Within PBEsol, Mg8Ir2MnCu in P422 (remark: not the ground state) is found to have a Mg4IrCu–Mg4IrMn mixing energy (I422 endmembers as reference) of -0.598 meV atom⁻¹ and a polycrystalline Poisson's ratio ν (Hill average) of 0.322.